Simulation summary

[rev-vdW-DF2] monoclinic Sn2S3Se (space group No. 8), two-dimensional crystal, 3 layers (remark: doubtful): mean electron effective mass = 0.40 electron masses
[r²SCAN] NaCl-type tin selenide, (001) face, 6.0 Å film: calculated band gap = 0.98 eV [measured: bulk SnSe (B29, Pnma): band gap = 0.88 eV]
[GGA-PBEsol] rhombohedral SrCaIr3O8 (space group No. 160), neutral Ir vacancy, 26-atom cell: density of states within about 0.4 eV of the Fermi level = 0.613 states/eV per atom
[GGA-PBE] WC-type MoN (space group P-6m2), (11-20) surface, 7.2 Å film: surface energy = 1.92 J/m²
[r²SCAN] Y2TaNbO8 (space group C2): hole mass (harmonic mean over directions) = 1.818 m_e, highest zone-centre vibration of the computed cell = 817.2 cm⁻¹, energy of mixing from YNbO4 and YTaO4 in the C2/c structure = 0.305 meV/atom
[DFT-LDA] tetragonal RuPd2NiGe2 (space group No. 115), (001) face, 13.0 Å film: work function = 4.86 eV
[PET-OMat-S (machine-learned potential)] monoclinic W6Mo (space group No. 12), (110) face, 8.6 Å film: surface energy = 3.39 J/m²
[GGA-PBE] zinc-blende gallium nitride (space group No. 216): lattice constant a = 4.549 Å, density = 5.907 g/cm³, mean distance to the nearest neighbour = 1.970 Å, shortest distance between two atoms = 1.970 Å [measured: a = 4.52 Å (3C, 298 K), density = 6.095 g/cm³ (zincblende)]
[PET-OMat-S+D3(BJ) (machine-learned potential)] triclinic BiSb3S3Te3 (space group No. 1), neutral Sb interstitial, 30-atom cell, from the pure elements: formation energy = 1.69 eV
[r²SCAN] orthorhombic HfTiN (space group No. 65): density of states within about 0.4 eV of the Fermi level = 0.436 states/eV per atom
[GGA-PBEsol] GeSiO4 (space group C2221): lattice constant a = 7.076 Å, lattice constant b = 7.080 Å, lattice constant c = 7.013 Å, density = 3.114 g/cm³, mean distance to the nearest neighbour = 1.649 Å, shortest distance between two atoms = 1.630 Å
[GGA-PBE] monoclinic HfZrS2TeSe (space group No. 5) (remark: doubtful: it includes the strain energy of another functional's geometry): formation energy = -1.00 eV per atom
[optB88-vdW] ZnAg3 (space group P63/mmc): density of states within about 0.4 eV of the Fermi level = 0.275 states/eV per atom
[DFT-LDA] Nb2CAl MAX phase (space group P63/mmc), neutral Al vacancy, 32-atom cell: density of states within about 0.4 eV of the Fermi level = 0.469 states/eV per atom
[GGA-PBE] trigonal InGaSb2 (space group No. 156): shear modulus (Hill average) = 21.80 GPa, Young's modulus (Hill average) = 55.23 GPa, elastic constant C11 = 69.70 GPa, elastic constant C12 = 27.09 GPa, elastic constant C13 = 18.97 GPa, elastic constant C33 = 86.15 GPa
[GGA-PBE] Pt4Ni4Ge3Si5 (space group Pm): density of states within about 0.4 eV of the Fermi level = 0.292 states/eV per atom